DFT results

| crystal | space group | functional | lowest optical phonon frequency at Γ (imaginary shown as negative) [1/cm] |
|---|---|---|---|
| NiCuIn4 | P4/mmm | DFT (LDA) | 77.03 |